Simulation summary

## Zr2GeSiO8 in P-4m2, +3% biaxial strain in the (100) plane, other dimensions held
rigid-ion Morse (force field) results
energy relative to the unstrained structure: 30.09 meV/atom
mean in-plane stress σ<sub>∥</sub> (positive = tensile): 5.943 GPa

## Ag1 Cu1 Ni1 in P3m1
PW91 results
remark: doubtful
avg. Fermi velocity v<sub>F</sub>: 4.767 10⁵ m/s